Computed values

Crystal, Space group, Method, Heat of formation [eV per atom]
rhombohedral NiAg, R-3m, PBEsol, 0.27